{"compound": "gas-phase ligand exchange Ti(N(CH3)2)4 + AlH(CH3)2 → TiH(N(CH3)2)3 + Al(N(CH3)2)(CH3)2", "method": "PBE0-D3(BJ)//ωB97X-D3(BJ)", "remark": "not checked against measurements", "ΔH_rxn at 298 K [kJ/mol]": 3.2}